First-principles data

We ran SevenNet-l3i5 (machine-learned potential) on orthorhombic Ti2FeCo2 [Immm, no. 71] and found that its volume per atom is 14 Å³ per atom.